Computed values

monoclinic hafnia, Ni_Hf center, charge -1, spin 1/2, about C1 symmetry, nucleus: O with 2 Hf at 2.01 to 2.08 Å and 1 Ni at 2.14 Å, 2.14 Å from the atom with the most spin by DD-PBE0 on HSE06 geometries (remark: the ground state is unsure) → isotropic ¹⁷O hyperfine coupling a -56.3 MHz, axial ¹⁷O hyperfine coupling b (A∥ = a + 2b) -12.4 MHz, quadrupole coupling eQVzz/h of ¹⁷O -2.36 MHz, net spin on the atom (in its Voronoi cell) 0.072 electrons
amorphous Ga2O3, Ga atom (bonded to 5 O; 2.43 Å from the defect) at interstitial H (charge +1; as a hydroxyl; nearest metals Ga at 2.3 Å, Ga at 2.4 Å, Ga at 2.5 Å, Ga at 2.7 Å and Ga at 3.1 Å) by r2SCAN (remark: such values missed their lab check; a learned potential made the glass) → quadrupole coupling C_Q of ⁷¹Ga 21.3 MHz, field-gradient asymmetry η 0.36
Ga+Ta co-substituted ZrO2 with the tetragonal P42/nmc structure (cation-site fractions: 12.5% Ga, 12.5% Ta), stress-free, one quasi-random Zr24Ga4Ta4O64 cell by r2SCAN (remark: not checked against measurements; the tetragonal cell is distorted, and is tetragonal only on average) → mean optical permittivity 4.96
an isolated pair of neutral Ni and Pd atoms, lowest electronic state found, relative to the separate atoms by scalar-relativistic r2SCAN (remark: not checked against measurements) → interaction energy (0.3 Å apart) 8174.6 eV, interaction energy (0.35 Å apart) 5491.0 eV, interaction energy (0.4 Å apart) 3806.8 eV, interaction energy (0.45 Å apart) 2729.6 eV, interaction energy (0.5 Å apart) 2000.4 eV, interaction energy (0.6 Å apart) 1044.6 eV
SiO2(101) surface (α-cristobalite) bearing 4.9 OH/nm² as single silanols, reaction Al-O-H* + HfCl4 → Al-O-HfCl3* + HCl (next cycle's ligand exchange; following O-H* + AlMe3 → O-AlMe2* + CH4 and then O-AlMe2* + H2O → O-AlMe(OH)* + CH4 and then O-AlMe(OH)* + H2O → O-Al(OH)2* + CH4; the grafted Al is bonded to one O and one OH of the surface), 1.63 nm² cell by r2SCAN+rVV10 → zero-point correction to the activation barrier (from the adsorbed state) -0.10 eV, zero-point correction to the transition-state energy (relative to the separated reactants) -0.08 eV, zero-point correction to the adsorption energy before reaction 0.02 eV, zero-point correction to the reaction energy (from the separated reactants to the separated products) -0.11 eV
pristine W(110), HfCl4 adsorbed on a full inhibitor layer of ethanol (bound by EtOH → C2H5O* + ½ H2; 6.7 per nm²), less one molecule per cell,, 1.48 nm² cell by r2SCAN+rVV10 (remark: not checked against measurements; it binds more strongly between the inhibitors; the reference layer relaxed to a lower form) → molecular adsorption energy (negative if bound) -0.39 eV
SiMe4 adsorbed on a free monolayer of h-BN, coverage 0.74 per nm², intact by r2SCAN+rVV10 → shortest nonbonded distance from adsorbate H to surface B 2.74 Å
surface reaction Ru(C6H6)(chd)(ads) → Ru(C6H6)(ads) + chd(ads) on Ru(0001), chd: 1,3-cyclohexadiene by optB88-vdW//rev-vdW-DF2 (remark: this method puts whole depositions too far uphill) → reaction energy (each species adsorbed separately) -2.27 eV